Calculated properties

compound, system, theory, remark, mixing energy relative to isostructural HfSeTe and ZrSeTe sheets [meV per atom]
HfZrSe2Te2, 2D form, DFT-PBEsol, doubtful: it includes the strain energy of another functional's geometry, -0.379